DFT results

crystal  case  theory  remark  isotropic ²⁹Si hyperfine parameter A_iso [MHz]  A_dip(²⁹Si) (A∥ = A_iso + 2A_dip) [MHz]
3C-SiC  Ni dopant on a Si site (Ni_Si), 3C polytype, charge -1, spin 3/2, about Td symmetry, nucleus: Si with 4 C at 1.88 to 1.89 Å, 6.16 Å from the atom with the most spin, mean of 12 alike  PBEsol on HSE06 geometries  the isotropic part lacks core polarization  -0.44  -0.24